Within rev-vdW-DF2, the elementary step BH3* → BH2* + H* on the Ru(0001) surface precovered by 3.1 Me-amd nm⁻² (1.59 nm² cell, Me-amd: N,N'-dimethylacetamidinate) (remark: this method missed its lab check on clean surfaces' barriers; the clean surface's cell may differ in width) is found to have an energy of the transition state less that on the clean surface, both relative to the gas of 0.23 eV.